Simulation summary

Calculations on hexagonal Ti3Ni3BSi2 in P-62m with MACE-MPA-0 (machine-learned potential) yield an ω_max(Γ) of the simulation cell of 512.7 cm-1.
With WC, we obtain for a rhombohedral InGaPAs(11-20) slab in R3m (6.1 Å thick layer) a specific surface energy of 0.65 J m⁻².
Calculations on the (11-20) surface of SiC in R-3m (7.7 Å film) with non-SCC DFTB (tight binding) yield a specific surface energy of 2.37 J m⁻². When SiC (phase not stated) is measured, the mean surface energy is 2.8 J/m² (ceramic).
With optB88-vdW, we obtain for rhombohedral PdPtSTe in R3m a N(E) within ~0.2 eV of EF of 0.606 states/eV per atom and an avg. Fermi velocity vF of 5.624 10⁵ m/s.
With PBE, we obtain for monoclinic YLuTa2O8 in P2 (remark: doubtful) a b-axis length of 5.582 Å and a mean bond length at the Y site for 8-fold coordination of 2.406 Å.
With PBE, we obtain for the neutral F interstitial (F_i) in 2H-CuAlO2 in P6_3/mmc (supercell size: 32 atoms, reference: pure elements) an E_f of -0.92 eV.
With rev-vdW-DF2, we obtain for Sn substituting for B (SnB) (site 1 of 2) in hexagonal BN in P-6m2 (sublattice concentration 1/18) a total spin magnetic moment of the cell of 1 μB and a largest atomic spin magnetic moment of 0.316 μB.
Calculations on LuScNi2Sb2 in R3m with PBEsol (remark: without LO-TO splitting) yield a highest-frequency Γ mode without LO–TO splitting of 250 cm-1.
Calculations on a neutral Se vacancy (site 2 of 3) in HfSSe in P3m1 (36-atom cell, from the pure elements) with MACE-MPA-0+D3(BJ) (machine-learned potential) yield an E_f of 3.25 eV.
With HSE06@PBE, we obtain for a trigonal GaAlN2(11-20) slab in P3m1 (7.9 Å thick layer) a calculated E_gap of 3.41 eV.
With PBE, we obtain for a rhombohedral CuInSe2(11-20) slab in R3m (4.2 Å thick layer) a specific surface energy of 0.20 J m⁻².
With rSCAN, we obtain for GeBi2Te4 in R3m a hole effective mass (harmonic mean over directions) of 0.387 m₀.
Calculations on trigonal BiTeI in P3m1 with r2SCAN+rVV10 yield a volume of 38.6 Å³ per atom.
Calculations on monoclinic InS in C2/m with PBE+D3(BJ) yield a hole effective mass (harmonic mean over directions) of 0.316 m₀.
With HSE06, we obtain for the (11-20) surface of Al2AsSb in P3m1 (6.3 Å film) a calculated E_gap of 1.26 eV.
With PBE+D3(BJ), we obtain for trigonal PtPBr in P3m1 an arithmetic mean of the Voigt and Reuss shear moduli of 16.30 GPa, a VRH Young's modulus of 42.48 GPa, a C11 of 117.4 GPa, a C12 of 42.04 GPa, a C13 of 22.75 GPa and a C33 of 23.56 GPa.
With PBEsol, we obtain for trigonal ZrNb3C2N2 in P3m1 (remark: without LO-TO splitting) a highest-frequency Γ mode without LO–TO splitting of 717 cm-1.
Calculations on a two-dimensional crystal of hexagonal Al2SeS in P6_3mc (1 layer thick) with PBE+D3(BJ) yield a cleaving energy of 0.28 J m⁻².
Calculations on Zr substituting for Hf (ZrHf) in cubic Laves phase HfZn2 (sublattice concentration 1/8) with PBE (remark: doubtful: it includes the strain energy of another functional's geometry) yield a substitutional energy of -0.24 eV.
With PBEsol, we obtain for neutral interstitial Li (Li_i) in α-Li3N (Li-rich limit, 32-atom supercell) an E_f of 0.87 eV.
With HSE06+D3(BJ), we obtain for Sc substituting for Sr in SrCeO3 in P3m1 (1 in 6) a calculated largest energy gap near the Fermi level of 2.711 eV, a calculated energy gap between occupied and unoccupied states of 0.000 eV, a total spin magnetic moment of the cell of 1 μB and a largest atomic spin magnetic moment of 0.331 μB.
With vdW-DF-C09, we obtain for monoclinic Al8P3As2Sb3 in Pm (remark: doubtful: it includes the strain energy of another functional's geometry) an E_form of -0.35 eV per atom.
Calculations on monoclinic SnSSe in C2/m with HSE06@PBE yield a calculated minimum vertical band gap of 1.703 eV.
With HSE06@PBE, we obtain for a two-dimensional crystal of monoclinic CdZnCl4 in C2/m (1 layer thick) a calculated minimum vertical band gap of 5.434 eV.
With r2SCAN+SOC, we obtain for a (111) film of ThTl3 (about 11 Å thick, with Lu for the outermost Th) (remark: doubtful) a N(E) within ~0.2 eV of EF of 0.661 states/eV per atom.
Calculations on a two-dimensional crystal of trigonal BiAlS3 in P3m1 (3 layers thick) with PBE+D4 yield a cleaving energy of 0.41 J m⁻².
Calculations on trigonal Au3CdSn in P3m1 with revPBE yield a volume of 22.7 Å³ per atom.
With SevenNet-l3i5 (machine-learned potential), we obtain for a hexagonal WN(10-10) slab in P6_3mc (7.6 Å thick layer) a specific surface energy of 1.24 J m⁻².
Calculations on a two-dimensional crystal of monoclinic HfZrSnSe6 in Cm (1 layer thick) with PET-OMat-S (machine-learned potential) (remark: doubtful: it includes the strain energy of another functional's geometry) yield an E_form of -0.98 eV per atom.
With CHGNet 0.3.0 (machine-learned potential), we obtain for In4SbAs3 in P-43m a volume of 31.1 Å³ per atom.
With PBE, we obtain for a trigonal Ga2AsSb(11-20) slab in P3m1 (6.3 Å thick layer) an E_vac − E_CBM of 4.47 eV.
Calculations on monoclinic Al5InSbAs4P in Cm with SevenNet-0 (machine-learned potential) yield an arithmetic mean of the Voigt and Reuss shear moduli of 26.53 GPa, a VRH Young's modulus of 69.75 GPa, an ω_max(Γ) of the simulation cell of 350.3 cm-1, an alloy formation enthalpy from the Cm parent compounds In6SbAs4P and Al6SbAs4P of 2.265 meV atom⁻¹, a VRH Poisson's ratio of 0.315 and an empirically estimated Vickers hardness of 4.006 GPa.